Simulation summary

Compound & Space group & Case & lab value & Method & Remark & γ$_{surf}$ [J m-2] \\
\hline
orthorhombic Nb$_2$LaKO$_7$ & Amm2, No. 38 & (102)-oriented surface & - & r2SCAN+rVV10 & - & 1.0 \\
monoclinic Mg(IO$_3$)$_2$·H$_2$O & P2$_1$/c, No. 14 & (011)-oriented surface & - & DFT-r2SCAN & - & 0.3 \\
tetragonal ZnLiKS$_2$ & I$\bar{4}$m2, No. 119 & (105)-oriented surface & - & r2SCAN+rVV10 & - & 0.5 \\
hexagonal Al$_3$Pd$_2$Y & P6/mmm, No. 191 & (20$\bar{2}$1)-oriented surface & - & DFT-r2SCAN & - & 1.6 \\
monoclinic SrLaO$_4$ & Cm, No. 8 & (11$\bar{1}$)-oriented surface & - & DFT-r2SCAN & - & 0.6 \\
orthorhombic FeSiB & Cmcm, No. 63 & (131)-oriented surface & - & DFT-r2SCAN & - & 0.9 \\
β-quartz silicon dioxide & - & (11$\bar{2}$0)-oriented surface & SiO2 (quartz, P3121): surface energy = 0.76 J/m² (single crystal, (11-20) face, 298 K, double cantilever cleavage) & DFT-r2SCAN & - & 1.0 \\
tetragonal Hg$_4$Te$_3$S & P$\bar{4}$m2, No. 115 & (001)-oriented surface & - & r2SCAN+rVV10 & - & 0.2 \\
cubic In$_5$CuS$_8$ & F$\bar{4}$3m, No. 216 & (110)-oriented surface & - & r2SCAN+rVV10 & - & 0.6 \\
tetragonal AlMn$_6$Si & P4/mmm, No. 123 & (100)-oriented surface & - & DFT-r2SCAN & - & 2.0 \\
monoclinic Mg$_3$SeS$_2$ & Cc, No. 9 & (010)-oriented surface & - & DFT-r2SCAN & - & 0.6 \\
monoclinic GaCd$_2$CuS$_4$ & Cm, No. 8 & (11$\bar{1}$)-oriented surface & - & DFT-r2SCAN & - & 0.4 \\
rhombohedral Co$_5$Fe$_{12}$Y$_2$ & R$\bar{3}$m, No. 166 & (02$\bar{2}$1)-oriented surface & - & DFT-r2SCAN & - & 2.2 \\
monoclinic SnSc$_2$Te$_4$ & C2/m, No. 12 & (100)-oriented surface & - & DFT-r2SCAN & may be polar & 0.4 \\
Ni3RhGa4 & R3 & (3-1-21) surface, no spin & - & DFT-PBEsol & - & 1.6 \\
tetragonal Sn$_2$ZnMgSb$_4$ & I$\bar{4}$, No. 82 & (101)-oriented surface & - & r2SCAN+rVV10 & may be polar & 0.7 \\
rhombohedral MnAg$_6$Cl$_{12}$ & R$\bar{3}$, No. 148 & (01$\bar{1}$2)-oriented surface & - & r2SCAN+rVV10 & - & 0.3 \\
tetragonal Al$_5$RuMn$_4$ & P4/m, No. 83 & (110)-oriented surface & - & DFT-r2SCAN & - & 2.0 \\
tetragonal Sc$_2$La$_2$O & P4/mmm, No. 123 & (111)-oriented surface & - & DFT-r2SCAN & perhaps lowered by a distortion & 1.2 \\
monoclinic Ge$_2$AsTe$_6$ & C2/c, No. 15 & (010)-oriented surface & - & r2SCAN+rVV10 & - & 0.3 \\
γ-zirconium monohydride & P4$_2$/mmc, No. 131 & (100)-oriented surface & - & DFT-r2SCAN & - & 1.9 \\
orthorhombic Sn$_2$IrCa & Cmcm, No. 63 & (170)-oriented surface & - & r2SCAN+rVV10 & - & 1.1 \\
triclinic SnHf$_3$O$_8$ & P1, No. 1 & (111)-oriented surface & - & DFT-r2SCAN & - & 1.5 \\
rhombohedral In$_3$AsSe$_3$ & R3m, No. 160 & (11$\bar{2}$0)-oriented surface & - & r2SCAN+rVV10 & - & 0.3 \\